Zr3Ti4N7 (space group C2/m, no. 12) (+1.6% uniaxial strain along [001], other dimensions held) was studied in r2SCAN+SOC, where its electronic DOS in a window of about ±0.4 eV centered on the Fermi energy equals 0.403 states/eV per atom.
Within PBE, Mn3NiCu2Al6 (space group P2/m, no. 10) (at 1.5 GPa) is found to have an electronic DOS in a window of about ±0.4 eV centered on the Fermi energy of 0.458 states/eV per atom, a spin polarization ratio near the Fermi energy of -17.11 % and a maximum local spin moment of 2.124 μB.
Within r2SCAN, thallium monotelluride (space group I4/mcm, no. 140) (remark: doubtful) is found to have an electronic DOS in a window of about ±0.4 eV centered on the Fermi energy of 0.225 states/eV per atom.
Ir3Ge7 (space group Im-3m, no. 229) was studied in LAK, where its electronic DOS in a window of about ±0.4 eV centered on the Fermi energy equals 0.127 states/eV per atom.